We ran collision-limit rate theory on PW6B95-D3(BJ)//ωB97X-D3(BJ) on the gas-phase formation of HfHI₃ and Al(CH₃)₂I from HfI₄ and AlH(CH₃)₂ via ligand exchange (remark: not checked against measurements; no saddle was found, and the real rate may be far lower) and found that its upper-bound log₁₀[k∞(100 °C)/(cm³ molec⁻¹ s⁻¹)] is -13.3, its upper-bound log₁₀[k∞(200 °C)/(cm³ molec⁻¹ s⁻¹)] is -12.1, its upper-bound log₁₀[k∞(300 °C)/(cm³ molec⁻¹ s⁻¹)] is -11.4 and its upper-bound log₁₀[k∞(400 °C)/(cm³ molec⁻¹ s⁻¹)] is -10.8.
When the reaction of NbCl₅ with HCOOH to form Nb(HCOO)Cl₄ and HCl in the gas phase is calculated with collision-limit rate theory on ωB97M-V//ωB97X-D3(BJ) (remark: this method missed its lab check on rates; no saddle was found, and the real rate may be far lower; a second search found a slower path, over a saddle), the upper-bound log₁₀[k∞(100 °C)/(cm³ molec⁻¹ s⁻¹)] is -9.5, the upper-bound log₁₀[k∞(200 °C)/(cm³ molec⁻¹ s⁻¹)] is -9.4, the upper-bound log₁₀[k∞(300 °C)/(cm³ molec⁻¹ s⁻¹)] is -9.4 and the upper-bound log₁₀[k∞(400 °C)/(cm³ molec⁻¹ s⁻¹)] is -9.5.
When the gas-phase formation of CuH and AlH₂I from CuI and AlH₃ via ligand exchange is calculated with collision-limit rate theory on PBE0-D3(BJ)//ωB97X-D3(BJ) (remark: not checked against measurements; no saddle was found, and the real rate may be far lower; the pair may be trapped as a complex), the upper-bound log₁₀[k∞(100 °C)/(cm³ molec⁻¹ s⁻¹)] is -10.6, the upper-bound log₁₀[k∞(200 °C)/(cm³ molec⁻¹ s⁻¹)] is -10.2, the upper-bound log₁₀[k∞(300 °C)/(cm³ molec⁻¹ s⁻¹)] is -10.0 and the upper-bound log₁₀[k∞(400 °C)/(cm³ molec⁻¹ s⁻¹)] is -9.9.
When the bimolecular gas-phase insertion step SiH₂ + ZrCl₄ → Zr(SiH₂Cl)Cl₃ is calculated with collision theory for hard spheres 5 Å across (remark: not checked against measurements; no saddle was found, and the real rate may be far lower; may be far slower at low pressure), the upper-bound log₁₀[k∞(100 °C)/(cm³ molec⁻¹ s⁻¹)] is -9.4, the upper-bound log₁₀[k∞(200 °C)/(cm³ molec⁻¹ s⁻¹)] is -9.3, the upper-bound log₁₀[k∞(300 °C)/(cm³ molec⁻¹ s⁻¹)] is -9.3 and the upper-bound log₁₀[k∞(400 °C)/(cm³ molec⁻¹ s⁻¹)] is -9.2.
We ran collision theory for hard spheres 5 Å across on the gas-phase abstraction MoO2Br2 + SiH3 → MoO2Br + SiH3Br (remark: not checked against measurements; no saddle was found, and the real rate may be far lower) and found that its upper-bound log₁₀[k∞(100 °C)/(cm³ molec⁻¹ s⁻¹)] is -9.4, its upper-bound log₁₀[k∞(200 °C)/(cm³ molec⁻¹ s⁻¹)] is -9.3, its upper-bound log₁₀[k∞(300 °C)/(cm³ molec⁻¹ s⁻¹)] is -9.3 and its upper-bound log₁₀[k∞(400 °C)/(cm³ molec⁻¹ s⁻¹)] is -9.3.
When the gas-phase formation of NbBr₄Cl and AlBrCl₂ from NbBr₅ and AlCl₃ via ligand exchange is calculated with collision-limit rate theory on r2SCAN-D4//ωB97X-D3(BJ) (remark: not checked against measurements; no saddle was found, and the real rate may be far lower), the upper-bound log₁₀[k∞(100 °C)/(cm³ molec⁻¹ s⁻¹)] is -9.7, the upper-bound log₁₀[k∞(200 °C)/(cm³ molec⁻¹ s⁻¹)] is -9.7, the upper-bound log₁₀[k∞(300 °C)/(cm³ molec⁻¹ s⁻¹)] is -9.6 and the upper-bound log₁₀[k∞(400 °C)/(cm³ molec⁻¹ s⁻¹)] is -9.6.
We ran collision-limit rate theory on r2SCAN-D4//ωB97X-D3(BJ) on the gas-phase ligand exchange Sc(MeCp)3 + AlH3 → ScH(MeCp)2 + AlH2(MeCp) (remark: not checked against measurements; no saddle was found, and the real rate may be far lower; the pair may be trapped as a complex) and found that its upper-bound log₁₀[k∞(100 °C)/(cm³ molec⁻¹ s⁻¹)] is -9.6, its upper-bound log₁₀[k∞(200 °C)/(cm³ molec⁻¹ s⁻¹)] is -9.4, its upper-bound log₁₀[k∞(300 °C)/(cm³ molec⁻¹ s⁻¹)] is -9.3 and its upper-bound log₁₀[k∞(400 °C)/(cm³ molec⁻¹ s⁻¹)] is -9.3.
We ran collision-limit rate theory on PW6B95-D3(BJ)//ωB97X-D3(BJ) on the gas-phase ligand exchange HfF4 + Al(CH3)3 → Hf(CH3)F3 + Al(CH3)2F (remark: not checked against measurements; no saddle was found, and the real rate may be far lower; the pair may be trapped as a complex) and found that its upper-bound log₁₀[k∞(100 °C)/(cm³ molec⁻¹ s⁻¹)] is -9.9, its upper-bound log₁₀[k∞(200 °C)/(cm³ molec⁻¹ s⁻¹)] is -9.7, its upper-bound log₁₀[k∞(300 °C)/(cm³ molec⁻¹ s⁻¹)] is -9.6 and its upper-bound log₁₀[k∞(400 °C)/(cm³ molec⁻¹ s⁻¹)] is -9.5.
When the gas-phase formation of Ta(CH₃)Br₄ and Al(CH₃)₂Br from TaBr₅ and Al(CH₃)₃ via ligand exchange is calculated with collision theory for hard spheres 5 Å across (remark: not checked against measurements; no saddle was found, and the real rate may be far lower), the upper-bound log₁₀[k∞(100 °C)/(cm³ molec⁻¹ s⁻¹)] is -9.6, the upper-bound log₁₀[k∞(200 °C)/(cm³ molec⁻¹ s⁻¹)] is -9.5, the upper-bound log₁₀[k∞(300 °C)/(cm³ molec⁻¹ s⁻¹)] is -9.5 and the upper-bound log₁₀[k∞(400 °C)/(cm³ molec⁻¹ s⁻¹)] is -9.4.
We ran collision theory for hard spheres 5 Å across on the gas-phase formation of MoH(O)Cl₂ and AlH₂Cl from MoOCl₃ and AlH₃ via ligand exchange (remark: not checked against measurements; no saddle was found, and the real rate may be far lower; the pair may be trapped as a complex) and found that its upper-bound log₁₀[k∞(100 °C)/(cm³ molec⁻¹ s⁻¹)] is -9.4, its upper-bound log₁₀[k∞(200 °C)/(cm³ molec⁻¹ s⁻¹)] is -9.3, its upper-bound log₁₀[k∞(300 °C)/(cm³ molec⁻¹ s⁻¹)] is -9.3 and its upper-bound log₁₀[k∞(400 °C)/(cm³ molec⁻¹ s⁻¹)] is -9.2.
When the gas-phase formation of ZrHF₃ and Al(CH₃)₂F from ZrF₄ and AlH(CH₃)₂ via ligand exchange is calculated with collision-limit rate theory on ωB97M-V//ωB97X-D3(BJ) (remark: not checked against measurements; no saddle was found, and the real rate may be far lower; the pair may be trapped as a complex), the upper-bound log₁₀[k∞(100 °C)/(cm³ molec⁻¹ s⁻¹)] is -11.9, the upper-bound log₁₀[k∞(200 °C)/(cm³ molec⁻¹ s⁻¹)] is -11.2, the upper-bound log₁₀[k∞(300 °C)/(cm³ molec⁻¹ s⁻¹)] is -10.7 and the upper-bound log₁₀[k∞(400 °C)/(cm³ molec⁻¹ s⁻¹)] is -10.4.
When the gas-phase protolysis Al(CH3)2Cl + (CH3)2NNH2 → Al(CH3N(CH3)NH)(CH3)2 + HCl is calculated with collision-limit rate theory on PW6B95-D3(BJ)//ωB97X-D3(BJ) (remark: the same calculation in ωB97M-V missed its lab check on rates; no saddle was found, and the real rate may be far lower; the pair may be trapped as a complex), the upper-bound log₁₀[k∞(100 °C)/(cm³ molec⁻¹ s⁻¹)] is -20.4, the upper-bound log₁₀[k∞(200 °C)/(cm³ molec⁻¹ s⁻¹)] is -18.4, the upper-bound log₁₀[k∞(300 °C)/(cm³ molec⁻¹ s⁻¹)] is -17.0 and the upper-bound log₁₀[k∞(400 °C)/(cm³ molec⁻¹ s⁻¹)] is -16.1.